Crystal; Space group; Case; measured; Theory; Remark; Computed band gap [eV]
MgPb2SSe2; Imm2; (100) surface, 10.2 Å film; -; PBEsol; doubtful: the gap is so narrow that the bands may be crossed or inverted; 0.06
In2VO5(001) slab; Cmcm, No. 63; 5.1 Å film; -; PBEsol; -; 0.00
Ti2Ru3Ga(10-10) slab; P-3m1, No. 164; 3.7 Å film; -; HSE06; -; 0.00
bismuthinite (Bi2S3); Pnma, No. 62; -; band gap = 1.3 eV (orthorhombic); M06-2X; -; 4.47
Ca3MgC6; Pm; -; -; PBEsol; -; 1.12
IrF3; R-3c, No. 167; -; -; HISS+SOC; -; 4.21
Sn2BiSbTe5; Cm; (010) surface, 12.4 Å film; -; TM; -; 0.62
Ca10N4Se3S; P1, No. 1; -; -; DD-RSH-CAM; -; 2.61
ordered Ta2W0.5Mo0.5; -; (110) film, about 9 Å thick, with Cr for the outermost W; -; r2SCAN; -; 0.00
SrCaAs2P4; P1, No. 1; -; -; r2SCAN+D3(BJ); -; 0.73
CoPt3Se6; R-3; -; -; OFR2; -; 0.00
Al5NP3As(010) slab; Imm2, No. 44; 7.5 Å film; -; HSE06; -; 1.77